First-principles data

gallium nitride (GaN), pair made of substitutional iron on the gallium site and lithium in an interstitial position, charge 0, spin 2, about Cs symmetry, nucleus: Ga with 4 N at 1.91 to 1.97 Å, 3.19 Å from the atom with the most spin by DD-PBE0 on HSE06 geometries (remark: the isotropic part lacks core polarization) -> Fermi contact term for ⁶⁹Ga 10.0 MHz, Ga-69 dipolar hyperfine constant A$_{dip}$ (A∥ = A$_{iso}$ + 2A_dip) 0.85 MHz
monoclinic gallium oxide, pair made of substitutional beryllium on the gallium site and substitutional lithium on the gallium site, charge 0, spin 1/2, on the Ga site with 4 O at a mean 1.84 Å and the Ga site with 4 O at a mean 1.84 Å, about C1 symmetry, nucleus: Ga with 4 O at 1.82 to 1.87 Å, 1.87 Å from the atom with the most spin by HSE06 hybrid DFT (remark: the isotropic part lacks core polarization) -> Fermi contact term for ⁶⁹Ga -74.0 MHz, Ga-69 dipolar hyperfine constant A$_{dip}$ (A∥ = A$_{iso}$ + 2A_dip) 1.18 MHz